[LDA] monoclinic chromium manganese vanadium oxide CrMnV₂O₈ [C2/m, No. 12], biaxially strained by +1% in the (001) plane: longest distance from Cr to its first shell of neighbours = 1.950 Å, strain normal to the (001) plane = -0.702 %
[PBEsol] orthorhombic Y-Cr-Fe compound YCr₅Fe₇ [Imm2, No. 44], biaxially strained by -2% in the (001) plane: longest distance from Cr to its first shell of neighbours = 2.576 Å, strain normal to the (001) plane = 1.441 %
[LDA] monoclinic palladium chromium oxide PdCrO₂ [C2/m, No. 12], [010] axis strained uniaxially by -3%: longest distance from Cr to its first shell of neighbours = 1.934 Å, mean transverse strain = 0.754 %
[PBE] MnP-type chromium phosphide, biaxially strained by -1.5% in the (100) plane: longest distance from Cr to its first shell of neighbours = 2.389 Å, strain normal to the (100) plane = 1.137 %
[PBEsol] orthorhombic ordered CrSe₀.₅Te₀.₅ [Amm2, No. 38], biaxially strained by -0.75% in the (100) plane: longest distance from Cr to its first shell of neighbours = 2.775 Å, strain normal to the (100) plane = 0.928 %
[PBE] NbCr2Si6 [C222], -1% biaxial strain in the (001) plane: longest distance from Cr to its first shell of neighbours = 2.654 Å, strain normal to the (001) plane = 0.478 %